Computed values

monoclinic FrK$_{5}$F$_{6}$ in C2/m was studied in r2SCAN meta-GGA, where its electric field gradient V$_{zz}$ at Fr equals 4.84 ×10²¹ V/m² and its asymmetry parameter of the electric field gradient at Fr equals 0.51. Within r2SCAN meta-GGA, orthorhombic Ti$_{6}$CuAl$_{5}$ in Cmmm is found to have an electric field gradient V$_{zz}$ at Cu of -4.40 ×10²¹ V/m², an asymmetry parameter of the electric field gradient at Cu of 0.13, an unsigned quadrupole coupling constant (QCC) of Cu of 23.4 MHz and a highest ν$_{NQR}$(Cu) of 11.7 MHz. Within r2SCAN meta-GGA, monoclinic Ca$_{2}$Ir$_{2}$Si$_{2}$B in C2/m is found to have an electric field gradient V$_{zz}$ at Ca of -0.77 ×10²¹ V/m², an asymmetry parameter of the electric field gradient at Ca of 0.57, an unsigned quadrupole coupling constant (QCC) of Ca of 0.762 MHz, a highest ν$_{NQR}$(Ca) of 0.158 MHz, an electric field gradient V$_{zz}$ at Si of 3.31 ×10²¹ V/m² and an asymmetry parameter of the electric field gradient at Si of 0.73. monoclinic Cr$_{2}$Te$_{4}$O$_{11}$ in P2$_{1}$/c was studied in r2SCAN+U, where its electric field gradient V$_{zz}$ at Cr equals -1.57 ×10²¹ V/m², its asymmetry parameter of the electric field gradient at Cr equals 0.35, its unsigned quadrupole coupling constant (QCC) of Cr equals 5.69 MHz and its highest ν$_{NQR}$(Cr) equals 2.90 MHz.